DFT results

Task: estimate the PET-MAD-S 1.6 (machine-learned potential) result for CuBiOTe in P4/nmm (-0.75% uniaxial strain along [100]).
Answer: lowest zone-center optical phonon frequency (negative if imaginary) 39.80 1/cm

Q: What does LDA give for scandium zirconium nitride (ScZr3N) in Pm-3m?
A: The formation energy from the elements is -0.90 eV per atom.